Simulation summary

DFT (LDA) predicts that a Li$_{Hg}$ center in mercury(II) selenide (HgSe) (P4$_{2}$/mnm, #136) (1/16 substitution) (remark: doubtful: it includes the strain energy of another functional's geometry) has a substitution energy of -0.95 eV.

AM05 gives an In$_{Pd}$ center in K$_{2}$PdF$_{3}$Cl (Amm2, #38) (1/4 substitution) (remark: doubtful: it includes the strain energy of another functional's geometry) a substitution energy of -1.80 eV.

DFT-HSE06 gives Zn substituting for Ga (next to 4 P) in In5Ga2P5As2 (Cm) (1 in 6) (remark: doubtful: it includes the strain energy of another functional's geometry) a substitution energy of 1.09 eV.

DFT-HSE06 predicts that a Pb$_{In}$ center in ordered Mg$_{2.5}$Zn$_{0.5}$In (C2/m, #12) (1/8 substitution) (remark: doubtful: it includes the strain energy of another functional's geometry) has a substitution energy of 0.15 eV.

DFT-r2SCAN predicts that a Cu$_{Hf}$ center in hafnium(IV) silicate (HfSiO$_{4}$) (I4$_{1}$/amd, #141) (1/8 substitution) has a substitution energy of 13.76 eV.

PET-MAD-S 1.6 (machine-learned potential) predicts that a Ga$_{W}$ center in tetragonal tungstia (P4/nmm, #129) (1/8 substitution) has a substitution energy of 8.83 eV.

DFT-HSE06 predicts that Ru substituting for Cu in chalcostibite CuSbS2 (Pnma) (1 in 8) (remark: doubtful: it includes the strain energy of another functional's geometry) has a substitution energy of 1.84 eV.

DFT-HSE06 predicts that a Ni$_{Cu}$ center (12-fold site) in Hf$_{3}$Cu$_{4}$Si$_{2}$ (P$\bar{6}$2m, #189) (1/12 substitution) has a substitution energy of -0.45 eV.

PET-OMat-S+D3(BJ) (machine-learned potential) gives a Ga$_{Cd}$ center (site 2 of 2) in Mg$_{3}$Cd$_{2}$HgS$_{6}$ (Cm, #8) (1/6 substitution) a substitution energy of 0.10 eV.

DFT (LDA) gives a Ga$_{Ni}$ center in L12 Ni$_{3}$Sn (Pm$\bar{3}$m, #221) (1/24 substitution) (remark: doubtful: it includes the strain energy of another functional's geometry) a substitution energy of 0.03 eV.

PET-OMat-S (machine-learned potential) predicts that a Ge$_{Ga}$ center in Ti$_{3}$GaC (R$\bar{3}$m, #166) (1/7 substitution) has a substitution energy of 0.05 eV.

r2SCAN+D3(BJ) predicts that Te substituting for S (site 2 of 3) in wurtzite-stannite Cu2ZnGeS4 (Pmn21) (1 in 16) has a substitution energy of 1.39 eV.

MACE-MPA-0 (machine-learned potential) predicts that a Ga$_{Al}$ center in ZrNiCuAl (F$\bar{4}$3m, #216) (1/8 substitution) has a substitution energy of 0.19 eV.

DFT-r2SCAN predicts that a P$_{As}$ center in LaPtAs (P6$_{3}$/mmc, #194) (1/12 substitution) has a substitution energy of -0.23 eV.

DFT-HSE06 predicts that a C$_{N}$ center (3-fold site) in BaN$_{3}$Cl (P2$_{1}$/m, #11) (1/18 substitution) has a substitution energy of 2.60 eV.

r2SCAN+SOC predicts that a Mo$_{Zr}$ center in rock-salt zirconium(IV) carbide (Fm$\bar{3}$m, #225) (1/16 substitution) has a substitution energy of 2.18 eV.

DFT-r2SCAN gives a substitutional Zn impurity at the Be site in SnAg<sub>2</sub>BeSe<sub>4</sub> (I-42m) (1 in 4) a substitution energy of 0.05 eV.

HSE06+D3(BJ) gives a Ge$_{Sn}$ center (next to 3 S and 3 Te) in ordered SnS$_{1.5}$Te$_{0.5}$ (P3m1, #156) (1/8 substitution) (remark: doubtful: it includes the strain energy of another functional's geometry) a substitution energy of 0.67 eV.

DFT-r2SCAN predicts that a Ba$_{Sr}$ center (3-fold site) in Sr$_{2}$Ag (C2/m, #12) (1/24 substitution) has a substitution energy of 0.10 eV.

DFT-PBEsol predicts that an As$_{Pt}$ center in PtCu$_{3}$ (Pm$\bar{3}$m, #221) (1/8 substitution) has a substitution energy of 0.36 eV.

DFT-r2SCAN predicts that Pb substituting for As in Zr4C2SbAs (P-6m2) (1 in 4) has a substitution energy of 2.50 eV.

TM gives a Be$_{Co}$ center in Co$_{2}$ZrSi$_{2}$ (I4/mmm, #139) (1/10 substitution) (remark: doubtful: it includes the strain energy of another functional's geometry) a substitution energy of 1.06 eV.

DFT-r2SCAN predicts that a Ga$_{Al}$ center (3-fold site) in LaRhAl$_{5}$ (P4/mmm, #123) (1/20 substitution) has a substitution energy of 0.05 eV.

DFT-HSE06 predicts that a Ga$_{Ge}$ center in MgAg$_{2}$GeS$_{4}$ (I$\bar{4}$, #82) (1/5 substitution) (remark: doubtful: it includes the strain energy of another functional's geometry) has a substitution energy of 0.48 eV.

DFT-PBEsol predicts that a Li$_{Cu}$ center in Y$_{3}$Cu$_{4}$Si$_{4}$ (C2/m, #12) (1/12 substitution) has a substitution energy of 0.18 eV.

DFT-PBEsol predicts that an Al$_{Zn}$ center in Pd$_{9}$Cu$_{2}$Zn (P4/mmm, #123) (1/4 substitution) has a substitution energy of -1.24 eV.

optB88-vdW predicts that a substitutional P impurity at the N site in WNb<sub>2</sub>CN<sub>2</sub> (P-6m2) (1 in 8) (remark: doubtful: it includes the strain energy of another functional's geometry) has a substitution energy of 2.75 eV.

DFT-PBEsol predicts that a Lu$_{Y}$ center in LaY$_{2}$Pd$_{9}$ (P4/mmm, #123) (1/4 substitution) has a substitution energy of -0.10 eV.

r2SCAN+SOC predicts that a La$_{Sr}$ center in Sr$_{2}$TiTaO$_{6}$ (Fm$\bar{3}$m, #225) (1/8 substitution) (remark: doubtful) has a substitution energy of 0.21 eV.

WC gives a Sn$_{Al}$ center (next to 11 Al and 1 Ni) in NiAl$_{8}$ (I4/mmm, #139) (1/24 substitution) (remark: doubtful: it includes the strain energy of another functional's geometry) a substitution energy of 0.80 eV.

DFT-PBEsol predicts that a Zn$_{Al}$ center in Ba$_{2}$Al (I4/mmm, #139) (1/9 substitution) (remark: doubtful) has a substitution energy of -0.17 eV.

PET-OMAD-S (machine-learned potential) predicts that Cd substituting for In in AgInSn (F-43m) (1 in 8) has a substitution energy of -0.02 eV.